First-principles data

| Compound | Case | Method | Remark | Result |
|---|---|---|---|---|
| decomposition of adsorbed CHCC(CH)CHC to adsorbed CHCCHC and adsorbed CHC on the Ru(101̄5) surface | - | rev-vdW-DF2 | this method missed its lab check | barrier height from the adsorbed reactant to the transition state 0.39 eV |
| the reaction CH3OH* → CH2OH* + H* on Mo(110) precovered with 7.1 F per nm² | 1.12 nm² cell | optB88-vdW//rev-vdW-DF2 | the same calculation in rev-vdW-DF2 missed its lab check on clean surfaces' barriers; the barrier may be too high, as the path starts above the reactants' lowest state; the layer rearranges into a higher form than its reference, and a lower one may exist | barrier height from the adsorbed reactant to the transition state 1.13 eV; coverage-induced shift of the transition-state energy from its clean-surface value, both relative to the gas phase 0.25 eV |